Simulation summary

Within r2SCAN shifted to the HSE06 gap, K3BiHg2O6 in C2/m is found to have a calculated E_onset − E_g of 0.35 eV, a lowest photon energy with direct absorption coefficient α_dir ≥ 10 μm⁻¹ of 3.88 eV, a 589 nm absorption coefficient due to k-conserving transitions of 0.00 per μm and a photovoltaic efficiency limit of a 0.5 μm film from direct optical transitions of 6.6 %. Pd2Se3 in Cmcm was studied in r2SCAN+rVV10 shifted to the HSE06 gap, where its calculated E_onset − E_g equals 0.46 eV, its lowest photon energy with direct absorption coefficient α_dir ≥ 10 μm⁻¹ equals 1.72 eV, its 589 nm absorption coefficient due to k-conserving transitions equals 24 per μm and its photovoltaic efficiency limit of a 0.5 μm film from direct optical transitions equals 19.9 %. Ba5ZrN4F2 in Amm2 was studied in r2SCAN shifted to the HSE06 gap, where its calculated E_onset − E_g equals 0.36 eV, its lowest photon energy with direct absorption coefficient α_dir ≥ 10 μm⁻¹ equals 3.05 eV, its 589 nm absorption coefficient due to k-conserving transitions equals 0.46 per μm and its photovoltaic efficiency limit of a 0.5 μm film from direct optical transitions equals 15.9 %. trigonal antimony triiodide was studied in r2SCAN+rVV10 shifted to the HSE06 gap, where its calculated E_onset − E_g equals 0.01 eV, its lowest photon energy with direct absorption coefficient α_dir ≥ 10 μm⁻¹ equals 2.68 eV, its 589 nm absorption coefficient due to k-conserving transitions equals 0.00 per μm and its photovoltaic efficiency limit of a 0.5 μm film from direct optical transitions equals 10.2 %. Li2HgGeSe4 in I-42m was studied in r2SCAN+rVV10 shifted to the HSE06 gap, where its calculated E_onset − E_g equals 0.05 eV, its lowest photon energy with direct absorption coefficient α_dir ≥ 10 μm⁻¹ equals 2.79 eV, its 589 nm absorption coefficient due to k-conserving transitions equals 2.5 per μm and its photovoltaic efficiency limit of a 0.5 μm film from direct optical transitions equals 22.4 %. Within r2SCAN+rVV10 shifted to the HSE06 gap, KBiCuCl6 in C2 is found to have a calculated E_onset − E_g of 0.18 eV, a lowest photon energy with direct absorption coefficient α_dir ≥ 10 μm⁻¹ of 4.61 eV, a 589 nm absorption coefficient due to k-conserving transitions of 0.00 per μm and a photovoltaic efficiency limit of a 0.5 μm film from direct optical transitions of 5.9 %. Within r2SCAN shifted to the HSE06 gap+SOC, Bi4As2S3 in P-3m1 is found to have a calculated E_onset − E_g of 0.22 eV, a lowest photon energy with direct absorption coefficient α_dir ≥ 10 μm⁻¹ of 0.82 eV, a 589 nm absorption coefficient due to k-conserving transitions of 85 per μm and a photovoltaic efficiency limit of a 0.5 μm film from direct optical transitions of 0.5 %. Within r2SCAN+U shifted to the HSE06 gap, TlMo(AsO4)2 in P-1 is found to have a calculated E_onset − E_g of 0.09 eV, a lowest photon energy with direct absorption coefficient α_dir ≥ 10 μm⁻¹ of 3.56 eV, a 589 nm absorption coefficient due to k-conserving transitions of 2.0 per μm and a photovoltaic efficiency limit of a 0.5 μm film from direct optical transitions of 24.2 %.